First-principles data

Calculations on V_O–N complex near the a-Al2O3/a-InGaZn4O7 interface (depth in a-Al2O3 = 5.2 Å, relative to interface 1) with TASK (remark: one site in one model; the same calculation in HSE06 missed its lab check) yield a thermodynamic charge-state transition energy (+1/-1) measured from the valence band top of amorphous InGaZn4O7 of 1.07 eV.
Calculations on interstitial O near the interface of amorphous HfO2 on amorphous InGaZn4O7 (3.3 Å into the amorphous InGaZn4O7 from interface 1, bonded to 1 O + 2 Zn at charge 0, bonded to 1 Hf + 3 Zn at charge -2) with TASK (remark: one site in one model; the glass itself may hold the carrier; includes a wider rearrangement of the stack; the defect moves or rebonds away from this site; not converged with the cell's size; its depth differs with its charge; the same calculation in HSE06 missed its lab check) yield a thermodynamic charge-state transition energy (0/-2) measured from the valence band top of amorphous InGaZn4O7 of 0.51 eV.